the 8-formula-unit BaTiO3 perovskite supercell with 3 La substituted for Ba and 3 Al for Ti (SG Cm, 1 SQS, stress = 0, pseudocubic a ≤ b ≤ c) was studied in r2SCAN+rVV10 (remark: not checked against measurements; the cell is polar, so this may be a frozen ferroelectric's response; includes local shifts around the defects), where its ionic polarization from formal charges equals 2.8 μC/cm².
(B, F) co-doped rutile TiO2 with 1 B replacing Ti and 1 F replacing O in 16 formula units (most stable of the configurations tested, unstressed P1 structure, axes as in ideal rutile with a ≤ b) was studied in DFT-PBEsol (remark: not checked against measurements; the rutile cell can't hold a distortion that may lower it; the cell is polar, so this may be a frozen ferroelectric's response; undoped rutile TiO2 comes out much too soft; includes local shifts around the defects), where its ionic polarization from formal charges equals 16.0 μC/cm².